* CHF₃ on alpha-cristobalite SiO₂(101) bearing 4.9 surface F per nm², undissociated, 0.61 molecules/nm²: r2SCAN+rVV10 shortest nonbonded distance from adsorbate F to surface Si 3.32 Å, largest change in C-F bond length on adsorption 0.012 Å, largest change in C-H bond length on adsorption -0.001 Å
* gas-phase abstraction by OH from Ir(EtCp)(CO)2, giving Ir(cyclo[C(CHCH₃)CHCHCHCH])(CO)₂ and H₂O: transition-state theory with Eckart tunneling on r2SCAN-D4//ωB97X-D3(BJ) (remark: not checked against measurements; overstated, as the saddle lies below the reactants) log10 of the rate constant in cm³ molecule⁻¹ s⁻¹ (100 °C, high-pressure limit) -9.3, log10 of the rate constant in cm³ molecule⁻¹ s⁻¹ (200 °C, high-pressure limit) -9.4, log10 of the rate constant in cm³ molecule⁻¹ s⁻¹ (300 °C, high-pressure limit) -9.7, log10 of the rate constant in cm³ molecule⁻¹ s⁻¹ (400 °C, high-pressure limit) -10.1
* Si(100)-(2×1), with one OH and one H on each dimer, and every OH on the same side of the row, band of the rock of CH3 bonded to C (mixed with the C-C stretch of CH3 bonded to C; N-C stretch of CH2 bonded to C and N; the 2nd highest in wavenumber of 3 such; one mode per cell) at the reacting site after the step O-H* + Hf(NEtMe)4 → O-Hf(NEtMe)3* + HNEtMe, 1.2 nm² cell: GGA-PBEsol (remark: not checked against measurements; the product may have lower forms; rough, from few k-points) infrared intensity (per cell, summed over both in-plane directions) 10 km/mol
* C-type yttria, (Ca_Y–Ca_Y) defect complex, charge -1, spin 1/2, on the Y site with 6 O at a mean 2.28 Å and the Y site with 6 O at a mean 2.28 Å, about C1 symmetry, nucleus: Y with 6 O at 2.23 to 2.32 Å, 2.32 Å from the atom with the most spin: r2SCAN on HSE06 geometries (remark: this charge is never the stable one) net spin on the atom (in its Voronoi cell) -0.010 electrons